Simulation summary

beta-Ga2O3 (C2/m), Ge on Ga's site next to Si on Ga's site
functional: DFT (r2SCAN)
pair binding energy (energy cost of separating the pair) for (Ge_Ga–Si_Ga)•• from Ge_Ga• + Si_Ga•: -0.35 eV

orthorhombic MoFe2P12 (Pbcn), Va_Mo center, defect formation energy minimized over growth conditions
functional: r2SCAN with HSE06 band edges
remark: further charges may be stable
charge-state -1 formation energy (EF at the VB maximum): 4.10 eV
charge-state -2 formation energy (EF at the VB maximum): 4.90 eV
charge-state -3 formation energy (EF at the VB maximum): 6.02 eV